First-principles data

* O_i in a-InGaZnO<sub>4</sub> (quench rate 270 K/ps), mean of the values at the individual sites: r2SCAN + transition-state theory (remark: a learned potential made the glass; not checked against measurements; it may sooner change its charge at some sites; a lower hop is often missed) log10 of the lowest-barrier hop rate per second, charge -2, spare oxide ion moving on, at 100 °C 2.7, log10 of the lowest-barrier hop rate per second, charge -2, spare oxide ion moving on, at 250 °C 5.6, log10 of the lowest-barrier hop rate per second, charge -2, spare oxide ion moving on, at 400 °C 7.2